Q: What does DFT-r2SCAN give for a neutral palladium monovacancy (VPd) (8-fold site) in MgPd₇Te₂ (space group I4/mmm, No. 139) (30-atom cell, from the pure elements)?
A: The defect formation energy is 0.3 eV.

Task: estimate the r2SCAN+rVV10 result for a neutral tin monovacancy (VSn) in WSnS₄ (space group P-3m1, No. 164) (48-atom cell, from the pure elements).
Answer: defect formation energy 3.7 eV

Task: estimate the DFT-r2SCAN result for a neutral P-on-As antisite in AlB2PAs2 (space group Imm2) (30-atom cell, from the pure elements).
Answer: defect formation energy -0.4 eV

Task: estimate the DFT-r2SCAN result for a neutral palladium monovacancy (VPd) (site 1 of 2) in MgPtPd₄ (space group Cmmm, No. 65) (36-atom cell, from the pure elements).
Answer: defect formation energy 1.4 eV